Q: What does DFT-LDA give for LaAgAuSi2 [F222]?
A: The electronic DOS in a window of about ±0.4 eV centered on the Fermi energy is 0.266 states/eV per atom.

Q: What does r2SCAN meta-GGA give for Cu2ZnSnSe3S [Cm]?
A: The S–neighbour distance averaged over the 4 closest atoms is 2.348 angstrom and the Se–neighbour distance averaged over the 4 closest atoms is 2.470 angstrom.

Task: estimate the HSE06 hybrid DFT result for Ti2SiGe3 [P3m1].
Answer: calculated electronic band gap 0.70 eV

Q: What does HSE06 hybrid DFT give for Ru₂C [Pnnm] (remark: without LO-TO splitting)?
A: The highest Γ-point phonon frequency is 632 cm^-1.

Q: What does r2SCAN meta-GGA give for Hf₂GaSb₃ [P-4m2] (in the Hf₂SnSb₃ lattice)?
A: The mean nearest-neighbour distance is 2.988 angstrom and the average distance from the Ga site to its 8 nearest neighbors is 2.958 angstrom.

Q: What does PET-OMAD-S (machine-learned potential) give for ZrNi4Ag [F-43m] (+2.4% biaxial strain in the (001) plane)?
A: The strain energy is 12.53 meV atom⁻¹ and the mean biaxial stress (tension positive) is 6.299 GPa.

Task: estimate the optB88-vdW result for CaScTaCu₂ [I-4m2] (remark: doubtful: it relaxed to a cell whose proportions differ from the given one's by over 8%).
Answer: electronic DOS in a window of about ±0.2 eV centered on the Fermi energy 1.413 states/eV per atom

Task: estimate the r2SCAN meta-GGA result for Cd2Zn2S3Se [Amm2].
Answer: hole effective mass m_h* harmonically averaged over directions 0.370 m_e

Q: What does DFT (PBEsol) give for BiTeO [I4/mmm]?
A: The bulk modulus B_0 is 70 GPa.

Q: What does r2SCAN meta-GGA give for TiSi3O8 [Cmmm]?
A: The bulk modulus B_0 is 288 GPa.

Task: estimate the r2SCAN meta-GGA result for KLi₆AsO₆ [R-3m].
Answer: E_f -1.98 eV/atom

Q: What does PET-OMAD-S (machine-learned potential) give for CaLaAsS [R3m]?
A: The E_f is -1.75 eV/atom.

Q: What does HSE06 hybrid DFT give for RbAgSc2S4 [P-6m2] (on the lattice of RbKSc2S4)?
A: The calculated minimum direct energy gap is 2.942 eV.

Q: What does r2SCAN meta-GGA give for ordered RaFe₂As₀.₅P₁.₅ [Amm2]?
A: The volume is 18.9 Å³/atom.

Task: estimate the HSE06 hybrid DFT result for Sr2CuO4 [I4/mmm] (at 16 GPa).
Answer: volume 11.7 Å³/atom

Task: estimate the r2SCAN+SOC result for CsCl-type LuZn.
Answer: E_f -0.39 eV/atom

Q: What does GFN1-xTB (tight binding) give for BGaAl₃As₅ [Imm2]?
A: The Debye temperature derived from elastic moduli is 323.8 K.

Q: What does r2SCAN meta-GGA give for ordered Hf₁.₅Zr₀.₅Sn [P-4m2] (-1% biaxial strain parallel to (001)) (remark: without LO-TO splitting)?
A: The highest Γ-point phonon frequency is 238 cm^-1.

Task: estimate the r2SCAN meta-GGA result for ZrNbP2 [R3m].
Answer: crystal density 5.882 g/cm³, mean nearest-neighbour distance 2.546 angstrom, lattice parameter along the a axis 3.585 angstrom, c-axis length 18.73 angstrom and average distance from the Zr site to its 6 nearest neighbors 2.632 angstrom

Task: estimate the HSEsol result for ordered SnPbS₀.₅Se₁.₅ [R3m] (remark: doubtful: the gap is so narrow that the bands may be crossed or inverted).
Answer: calculated electronic band gap 0.07 eV

Q: What does r2SCAN meta-GGA give for Ga₂AlBN₄ [P-42m] (under +2.25% shear between [100] and [001])?
A: The mean nearest-neighbour distance is 1.743 angstrom, the minimum first-shell distance around B is 1.634 angstrom and the distance from B to its farthest first-shell neighbor is 1.658 angstrom.

Task: estimate the HSE06 hybrid DFT result for Rh [R-3m].
Answer: electronic DOS in a window of about ±0.2 eV centered on the Fermi energy 1.038 states/eV per atom and ⟨v_F⟩ 5.925 10⁵ m/s

Q: What does r2SCAN meta-GGA give for CaY₂Pt₃ [P4/mmm]?
A: The volume is 21.2 Å³/atom.

Q: What does r2SCAN meta-GGA give for Y₂Ni₂Te [P-6m2] (+2% biaxial (0001) strain at constant perpendicular cell length)?
A: The electronic DOS in a window of about ±0.2 eV centered on the Fermi energy is 1.069 states/eV per atom, the strain energy is 9.427 meV atom⁻¹ and the mean biaxial stress (tension positive) is 3.339 GPa.

Task: estimate the HSE06 hybrid DFT result for Ba2HfO4 [I4/mmm].
Answer: calculated minimum direct energy gap 5.053 eV

Task: estimate the DFT (PBEsol) result for Cd₅OTe₄ [I-4m2].
Answer: single-crystal elastic constant C13 40.59 GPa, single-crystal elastic constant C33 52.57 GPa, single-crystal elastic constant C44 10.41 GPa, VRH Poisson's ratio 0.390, v_L (polycrystal) 3.214 km s⁻¹ and polycrystalline transverse sound velocity 1.367 km s⁻¹

Task: estimate the DFT-LDA result for Rb₂TeS₂ [Cmc2₁] (+1% biaxial strain parallel to (001)).
Answer: volume 29.6 Å³/atom

Q: What does DFT (PBEsol) give for LaCoPt₂Al₂ [Cccm]?
A: The Voigt–Reuss–Hill shear modulus is 76.68 GPa, the modulus of elasticity (Hill average) is 196.8 GPa, the maximum phonon frequency at Γ (simulation cell) is 414.0 cm^-1, the VRH Poisson's ratio is 0.283, the v_L (polycrystal) is 4.915 km s⁻¹ and the polycrystalline transverse sound velocity is 2.702 km s⁻¹.

Q: What does PBEsol+DMFT give for ZrRuCl₆ [P31m]?
A: The largest local d moment surviving at long times in the paramagnet is 0.073 μB and the largest instantaneous d-shell magnetic moment is 1.109 μB.

Task: estimate the DFT (PBEsol) result for LiZnSBr [P3m1].
Answer: orientationally averaged refractive index in the long-wavelength limit 2.087 and birefringence (n_e − n_o) -0.144

Task: estimate the MACE-MPA-0 (machine-learned potential) result for LaMgAuAg [R3m].
Answer: bulk modulus B_0 60 GPa

Task: estimate the r2SCAN meta-GGA result for Zn₄GeSe₅ [I4] (remark: doubtful).
Answer: hole effective mass m_h* harmonically averaged over directions 0.569 m_e